Calculated properties

compound; case; method; remark; log10 of the uptake rate on H-terminated Si over that on SiO2 (150 °C); log10 of the uptake rate on H-terminated Si over that on SiO2 (250 °C); log10 of the uptake rate on H-terminated Si over that on SiO2 (350 °C)
dimerized Si(100) (2×1) with one Si-H bond on every dimer atom vs. a-SiO2 with [OH] = 4.1 nm⁻²; "initial uptake of tricarbonyl(trimethylenemethane)ruthenium after the inhibitor butylphosphonic acid (100 Pa; a full layer wherever it stays), precursor at 10 Pa"; transition-state theory on HSE06-D3(BJ)//r2SCAN+rVV10 (no better than guessing on published processes); "r2SCAN+rVV10 missed its lab check on sticking probabilities; first steps on ideal surfaces, not a film's selectivity; one patch of a glass that a learned potential made; the reference surface relaxed to a lower form; the slab has a lower form; this approach missed its lab check on selectivity; uptake on H-terminated Si is rough; uptake on SiO2 may be too high"; 4.6; 4.2; 3.8